Computed values

P63/mmc Ti3Al(0001) on I4/mmm Ba2SnO4(001)
functional: r2SCAN+rVV10
shortest distance across: 1.81 Å
interface dipole: 2.93 eV

CuS(0001) on a CoSi(100) substrate
functional: r2SCAN+rVV10
shortest distance across: 2.29 Å

TiC(100) on a Sb2S3(100) substrate
functional: r2SCAN+rVV10
remark: this method failed a lab check: work of separation
work of separation: 0.549 J/m²

LiAlSi(110) on a Ba2NF(10-14) substrate
functional: r2SCAN+rVV10 with HSE06 band edges
valence offset (film less substrate): 1.64 eV
conduction offset (film less substrate): 0.266 eV

ZrIr3(100) on a PdAs2(100) substrate
functional: r2SCAN+rVV10
work of separation: 3.20 J/m²
shortest distance across: 2.42 Å
contact potential: -0.408 eV

Ge/Hg0.125Mg0.875S0.75Se0.125Te0.125 on In0.3125Ga0.6875As(110)
functional: HSE06+SOC
hole barrier from the first layer into the second: 2.09 eV
calculated first layer's gap: 0.218 eV
calculated second layer's gap: 2.60 eV

InGaO3(0001) on a LaInO3(110) substrate
functional: r2SCAN+rVV10
work of separation: 2.31 J/m²
shortest distance across: 1.80 Å
interface dipole: -0.332 eV

Ca2Ge(100) on a MgO(100) substrate
functional: r2SCAN+rVV10
work of separation: 0.510 J/m²
shortest distance across: 2.36 Å
interface dipole: 0.598 eV

TiAl(101) on Al2O3(0001) (corundum structure)
functional: r2SCAN+rVV10 with HSE06 band edges
electron barrier: 4.37 eV

P4/nmm NaMgAs(001) on Fd-3m Ge(100)
functional: r2SCAN+rVV10 with HSE06 band edges
valence offset (film less substrate): -0.982 eV
conduction offset (film less substrate): 0.103 eV

Fm-3m TiC(100) on P2/c GdTaO4(11-1)
functional: r2SCAN+rVV10
remark: this method failed a lab check: work of separation
work of separation: 0.993 J/m²

TaNi3(100)/MnF2(100) interface
functional: r2SCAN+rVV10 with HSE06 band edges
remark: this method failed a lab check: a barrier's change between two metals on one substrate
electron barrier: 2.92 eV
hole barrier: 1.90 eV